First-principles data

When the (203)[010] symmetrical tilt grain boundary in C11b MoSi2 is calculated with r²SCAN, the radius of the largest interstitial hole, to the nearest nucleus is 2.14 Å.
We ran r²SCAN on (10-16)[1-210] symmetric tilt grain boundary in hcp Os and found that its radius of the largest interstitial hole, to the nearest nucleus is 2.07 Å.
When the symmetric Σ33 [1-10] (225) tilt GB of fcc-Ag is calculated with r²SCAN (remark: a lower structure may exist; may depend on the cell's size), the radius of the largest interstitial hole, to the nearest nucleus is 2.21 Å.
When the Σ51 (551)[1-10] symmetric tilt grain boundary in CsCl-type RuAl is calculated with r²SCAN (remark: may depend on the cell's size), the radius of the largest interstitial hole, to the nearest nucleus is 2.20 Å.
When the (1 -1 3)//(-2 -3 4) asymmetric boundary (41°) in MnP-structured RhSi is calculated with r²SCAN, the radius of the largest interstitial hole, to the nearest nucleus is 2.31 Å.
When the Σ73 (830)[001] symmetric tilt grain boundary in fcc Cu is calculated with r²SCAN, the radius of the largest interstitial hole, to the nearest nucleus is 2.07 Å.
When the asymmetric 61.9° grain boundary (1 -5 5)/(-7 -1 1) (Σ17) in fcc Rh is calculated with r²SCAN, the radius of the largest interstitial hole, to the nearest nucleus is 2.18 Å.
We ran r²SCAN on the (112)[1-10] symmetric tilt grain boundary in θ-CuAl2 (remark: a lower structure may exist) and found that its radius of the largest interstitial hole, to the nearest nucleus is 2.33 Å.
When the Σ5 (430)/(100)[001] asymmetric tilt grain boundary in bcc Mo is calculated with r²SCAN, the radius of the largest interstitial hole, to the nearest nucleus is 2.14 Å.
We ran r²SCAN on the (103)[010] symmetric tilt grain boundary in C11b WSi2 and found that its radius of the largest interstitial hole, to the nearest nucleus is 1.75 Å.
We ran r²SCAN on the asymmetric 33.6° grain boundary (-2 -13 5)/(-3 -3 2) (Σ33) in CsCl-type RhAl and found that its radius of the largest interstitial hole, to the nearest nucleus is 2.08 Å.
We ran r²SCAN on the asymmetric 52.2° grain boundary (3 -4 0)/(2 -11 10) (Σ75) in CsCl-type OsAl and found that its radius of the largest interstitial hole, to the nearest nucleus is 2.24 Å.
When the (012) twin grain boundary in monoclinic ZrO2 is calculated with r²SCAN (remark: a lower structure may exist; may depend on the cell's size), the radius of the largest interstitial hole, to the nearest nucleus is 2.25 Å.
When the asymmetric 90° grain boundary (1 0 -3)/(-5 3 6) in Os2Al3-type Ru2Al3 is calculated with r²SCAN, the radius of the largest interstitial hole, to the nearest nucleus is 2.14 Å.
We ran r²SCAN on the Σ13(431)[-111] symmetric tilt GB in fcc Au (remark: may depend on the cell's size) and found that its radius of the largest interstitial hole, to the nearest nucleus is 2.20 Å.
We ran r²SCAN on the Σ65 (810)[001] symmetric tilt grain boundary in fcc Al and found that its radius of the largest interstitial hole, to the nearest nucleus is 2.46 Å.
When the (310) twin grain boundary in monoclinic HfO2 is calculated with r²SCAN (remark: a lower structure may exist), the radius of the largest interstitial hole, to the nearest nucleus is 2.34 Å.
When the asymmetric 52.2° grain boundary (3 -4 0)/(2 -11 10) (Σ75) in bcc Ta is calculated with r²SCAN (remark: may depend on the cell's size), the radius of the largest interstitial hole, to the nearest nucleus is 2.15 Å.
We ran r²SCAN on the Σ77 (645)[11-2] symmetric tilt grain boundary in CsCl-type NiAl (remark: a lower structure may exist; may depend on the cell's size) and found that its radius of the largest interstitial hole, to the nearest nucleus is 2.07 Å.
When the asymmetric 43.2° grain boundary (5 -8 4)/(-10 -2 1) (Σ35) in fluorite NiSi2 is calculated with r²SCAN, the radius of the largest interstitial hole, to the nearest nucleus is 2.46 Å.
We ran r²SCAN on the Σ27 (552)[1-10] symmetric tilt grain boundary in bcc W and found that its radius of the largest interstitial hole, to the nearest nucleus is 2.11 Å.
When the Σ9 (5 5 11)/(1 1 13)[1-10] asymmetric tilt grain boundary in diamond-cubic Si is calculated with r²SCAN (remark: a lower structure may exist), the radius of the largest interstitial hole, to the nearest nucleus is 2.69 Å.
We ran r²SCAN on the asymmetric 35.4° grain boundary (1 -4 1)/(-11 -4 5) (Σ27) in CsCl-type IrAl and found that its radius of the largest interstitial hole, to the nearest nucleus is 2.13 Å.
We ran r²SCAN on Σ3 (22-1)/(001)[1-10] ATGB in fcc Ir and found that its radius of the largest interstitial hole, to the nearest nucleus is 2.07 Å.
We ran r²SCAN on the (21-31) twin in hcp Ru and found that its radius of the largest interstitial hole, to the nearest nucleus is 2.09 Å.
When the (321) twin boundary in rutile SnO2 is calculated with r²SCAN, the radius of the largest interstitial hole, to the nearest nucleus is 2.10 Å.
When the asymmetric 52.2° grain boundary (5 -11 3)/(-5 -9 7) (Σ31) in fluorite CoSi2 is calculated with r²SCAN (remark: may depend on the cell's size), the radius of the largest interstitial hole, to the nearest nucleus is 2.28 Å.
We ran r²SCAN on the Σ9 (552)/(-1-12)[1-10] asymmetric tilt grain boundary in bcc Nb and found that its radius of the largest interstitial hole, to the nearest nucleus is 2.13 Å.
When the (211) twin boundary in TiSi2 with the C54 structure (taking a as the shortest and c as the longest cell axis) is calculated with r²SCAN, the radius of the largest interstitial hole, to the nearest nucleus is 2.07 Å.
When the asymmetric 52.2° grain boundary (5 -11 3)/(-5 -9 7) (Σ31) in L12 Al3Sc is calculated with r²SCAN, the radius of the largest interstitial hole, to the nearest nucleus is 2.39 Å.
When the Σ3 (10-10) twin boundary in corundum Al2O3 is calculated with r²SCAN, the radius of the largest interstitial hole, to the nearest nucleus is 1.93 Å.
When the Σ5 (430)/(100)[001] asymmetric tilt grain boundary in rock-salt MgO is calculated with r²SCAN, the radius of the largest interstitial hole, to the nearest nucleus is 2.53 Å.